compound, system, method, "core-level Rh 3d5/2 binding energy (from the Fermi level, calibrated to one measured line) [eV]", core-level Rh 3d5/2 binding-energy shift (relative to the substrate's own line) [eV]
adsorbate-free Rh(111), "surface Rh atom (bonded to 9 Rh, and to N of the adsorbate; 0.1 Å above the adsorbate-free surface's top heavy atom; one of 2 alike) beside intact adsorbed N2H4, coverage 1.01 per nm²", RPBE ΔSCF on r2SCAN+rVV10 geometries, 307.13, -0.09